[r²SCAN+rVV10 with HSE06 band edges] PdS₂ monolayer/NbN(100) interface (remark: the sheet didn't stay whole; this method failed a lab check: a barrier's change between two contacts, against spectra): Φ_Bn = 0.871 eV, Φ_Bp = 1.37 eV
[r²SCAN+rVV10 with HSE06 band edges] monolayer PdSe2 on Pd(110) (remark: the sheet didn't stay whole; this method failed a lab check: a barrier's change between two contacts, against spectra): Φ_Bn = 1.11 eV, Φ_Bp = 1.14 eV
[r²SCAN+rVV10 with HSE06 band edges] Cmcm NiB(111) on P-1 Bi4O7(110) (remark: this method failed a lab check: a barrier's change between two metals on one substrate): Φ_Bn = 0.415 eV, Φ_Bp = 1.68 eV
[r²SCAN with HSE06 band edges] Ga₂AsP(001)–V₃Si interface (remark: this method failed a lab check: a barrier's change between two contacts on one III–V crystal; this method failed a lab check: a barrier's change between two nitrides or other such compounds on Si or Ge): Φ_Bn = 1.12 eV, Φ_Bp = 0.689 eV
[r²SCAN+rVV10 with HSE06 band edges] R-3m Bi3Se4(0001) on R-3c Al2O3(0001) (remark: this method failed a lab check: a barrier's change between two metals on one substrate): Φ_Bn = 6.26 eV, Φ_Bp = 1.93 eV
[r²SCAN+rVV10 with HSE06 band edges] tetragonal Co₂B(110)/tetragonal MnO₂(100) interface (remark: this method failed a lab check: a barrier's change between two metals on one substrate): Φ_Bn = 0.423 eV, Φ_Bp = 1.35 eV
[r²SCAN+rVV10 with HSE06 band edges] face-centered cubic Ag(111)/zircon-type TbPO₄(110) interface (remark: this method failed a lab check: a barrier's change between two metals on one substrate; 4f levels left out): Φ_Bn = 3.29 eV, Φ_Bp = 4.62 eV
[r²SCAN+rVV10 with HSE06 band edges] rhombohedral As(0001)/cubic AlP(110) interface (remark: this method failed a lab check: a barrier's change between two metals on one substrate): Φ_Bn = 0.701 eV, Φ_Bp = 1.56 eV
[r²SCAN+rVV10 with HSE06 band edges] GaSe monolayer/In(101) interface (remark: this method failed a lab check: a barrier's change between two contacts, against spectra): Φ_Bn = 0.601 eV, Φ_Bp = 2.39 eV
[r²SCAN+rVV10 with HSE06 band edges] orthorhombic PtGe(011)/orthorhombic MgTe₂O₅(010) interface (remark: this method failed a lab check: a barrier's change between two metals on one substrate): Φ_Bn = 1.07 eV, Φ_Bp = 2.20 eV
[r²SCAN+rVV10 with HSE06 band edges] Cmcm Pd3Te2(110) on P-3m1 BaMg2As2(0001) (remark: this method failed a lab check: a barrier's change between two metals on one substrate): Φ_Bn = 0.825 eV, Φ_Bp = 0.748 eV
[r²SCAN+rVV10 with HSE06 band edges] corundum-structured Al₂O₃(0001) covered by Au(111): Φ_Bn = 5.96 eV [observed: Au on Al2O3 (amorphous): Schottky barrier for electrons = 4.1 eV (ALD film on (100) Si, not crystallized, internal photoemission)]
[r²SCAN+rVV10 with HSE06 band edges] fcc Cu(110)/orthorhombic AlGaN₂(100) [wurtzite (11-20)] interface, coincidence cell 3 (remark: this method failed a lab check: a barrier's change between two metals on one substrate): Φ_Bn = 2.06 eV, Φ_Bp = 2.33 eV
[r²SCAN+rVV10 with HSE06 band edges] α-W(110)/orthorhombic Ca₃SiO(110) interface, coincidence cell 3 (remark: this method failed a lab check: a barrier's change between two metals on one substrate): Φ_Bn = 0.875 eV, Φ_Bp = -0.322 eV
[r²SCAN+rVV10 with HSE06 band edges] I4/mmm WSi2(001) on P63mc GaN(10-10) (remark: this method failed a lab check: a barrier's change between two metals on one substrate): Φ_Bn = 0.827 eV, Φ_Bp = 2.37 eV
[r²SCAN+rVV10 with HSE06 band edges] orthorhombic NbB(001)/triclinic Ca₂V₂O₇(001) interface (remark: this method failed a lab check: a barrier's change between two metals on one substrate): Φ_Bn = 0.692 eV, Φ_Bp = 3.82 eV